First-principles data

crystal & space group & functional & optical birefringence at λ = 589 nm (provided ħω is below the direct bandgap) & refractive index at 589 nm (for photon energies below the direct gap) \\
\hline
BaSn₂S₅ & Pccn, no. 56 & r2SCAN+rVV10 with independent particles and HSE06's gap, at 589 nm & 0.116 & 2.72 \\